formula & method & shortest nearest-neighbour distance across the interface [Å] & dipole-induced potential shift at the interface [eV] \\
\hline
I4/mmm TiAl3(112) on C2/c ZnSiO3(110) & r²SCAN+rVV10 & 1.89 & -1.24 \\
P21/c Pt5Se4(001) on I222 Ag2BaSnS4(001) & r²SCAN+rVV10 & 2.41 & 0.75 \\